First-principles data

r²SCAN gives CuB2S4O16 in P-1 a stiffness matrix element C<sub>24</sub> of -27.6 GPa, a stiffness matrix element C<sub>25</sub> of 15.8 GPa, a stiffness matrix element C<sub>26</sub> of -12.6 GPa, a stiffness matrix element C<sub>34</sub> of -21.6 GPa, a stiffness matrix element C<sub>35</sub> of 4.6 GPa and a stiffness matrix element C<sub>36</sub> of -3.9 GPa. r²SCAN gives tetragonal Rh<sub>4</sub>Cu<sub>3</sub>Ge in I4/mmm, No. 139 a stiffness matrix element C<sub>11</sub> of 347 GPa, a stiffness matrix element C<sub>12</sub> of 106 GPa, a stiffness matrix element C<sub>13</sub> of 192 GPa, a stiffness matrix element C<sub>33</sub> of 253 GPa, a stiffness matrix element C<sub>44</sub> of 119 GPa and a stiffness matrix element C<sub>66</sub> of 31.2 GPa. r²SCAN+rVV10 predicts that orthorhombic GdSb<sub>2</sub> in Cmce, No. 64 has a stiffness matrix element C<sub>44</sub> of 34.9 GPa, a stiffness matrix element C<sub>55</sub> of 24.1 GPa and a stiffness matrix element C<sub>66</sub> of 25.8 GPa. r²SCAN predicts that tetragonal La<sub>8</sub>Si<sub>5</sub>As in I-4, No. 82 has a stiffness matrix element C<sub>16</sub> of -0.4 GPa. r²SCAN predicts that Hf6Pd7Al16 in Fm-3m has a stiffness matrix element C<sub>11</sub> of 242 GPa, a stiffness matrix element C<sub>12</sub> of 94.2 GPa and a stiffness matrix element C<sub>44</sub> of 99.8 GPa. r²SCAN gives hexagonal BaCa<sub>2</sub>In<sub>6</sub>O<sub>12</sub> in P-6, No. 174 a stiffness matrix element C<sub>11</sub> of 233 GPa, a stiffness matrix element C<sub>12</sub> of 106 GPa, a stiffness matrix element C<sub>13</sub> of 94.3 GPa, a stiffness matrix element C<sub>33</sub> of 296 GPa and a stiffness matrix element C<sub>44</sub> of 59.5 GPa. r²SCAN predicts that MgGaF5 in C2221 has a stiffness matrix element C<sub>11</sub> of 126 GPa, a stiffness matrix element C<sub>12</sub> of 52.6 GPa, a stiffness matrix element C<sub>13</sub> of 66.0 GPa, a stiffness matrix element C<sub>22</sub> of 155 GPa, a stiffness matrix element C<sub>23</sub> of 70.3 GPa and a stiffness matrix element C<sub>33</sub> of 150 GPa. r²SCAN gives rhombohedral YRh<sub>4</sub>In<sub>3</sub> in R-3m, No. 166 a stiffness matrix element C<sub>11</sub> of 244 GPa, a stiffness matrix element C<sub>12</sub> of 117 GPa, a stiffness matrix element C<sub>13</sub> of 102 GPa, a stiffness matrix element C<sub>33</sub> of 256 GPa, a stiffness matrix element C<sub>44</sub> of 45.5 GPa and a stiffness matrix element C<sub>14</sub> of -18.8 GPa.